First-principles data

When the reaction NH2(g) + H* → NH3(g) (abstraction by a radical) at a surface Si atom on H-terminated 3C-SiC(001)-(2×1) (1.52 nm² cell) is calculated with rev-vdW-DF2//r2SCAN+rVV10 (remark: r2SCAN+rVV10 missed its lab check on barriers; a higher saddle may lie on the way), the TS energy vs. separated reactants is -0.19 eV and the ΔE‡_rev (adsorbed products) is 1.15 eV.